HSE06 on r2SCAN geometries gives a Ga atom (bonded to 5 O; 3.20 Å from the defect) at an O vacancy (charge 0; the missing O was bonded to 2 Ga and 1 Zn; nearest metals Ga at 1.5 Å, Ga at 1.7 Å, Zn at 2.1 Å, Ga at 3.2 Å and In at 3.5 Å) in amorphous indium gallium zinc oxide with an atomic ratio of In:Ga:Zn = 10:1:1 (remark: such values missed their lab check; a learned potential made the glass; it may ionize in a larger cell) a ⁷¹Ga C_Q of 23.5 MHz.
DFT (PBEsol) gives Pca2_1 HfO2:(Al,Y) with 3.12% Al and 3.12% Y on the cation sublattice and 1.56% charge-compensating V_O on the O sublattice (stress-free, one quasi-random Hf30AlYO63 cell, single domain, axis 1 the long one and 3 along the polarization as counted from fluorite) (remark: not checked against measurements) a piezoelectric coefficient e33 of -1.37 C/m2, a piezoelectric coefficient e31 of -1.67 C/m2, a piezoelectric coefficient e32 of -1.38 C/m2, a piezoelectric coefficient e15 of -0.22 C/m2 and a piezoelectric coefficient e24 of 0.70 C/m2.